Calculated properties

1. anatase TiO2 with 1 Lu for Ti and 1 interstitial H in 8 formula units, lowest arrangement found, stress-free, space group Cm: r2SCAN+rVV10 (remark: not checked against measurements) effective coordination number of Lu 5.8, largest lutetium shift from the ideal position 0.05 angstrom, largest oxygen shift from the ideal position 0.67 angstrom, average length of the bonds to hydrogen 0.973 angstrom, min. H bond length 0.973 angstrom, effective coordination number of H 1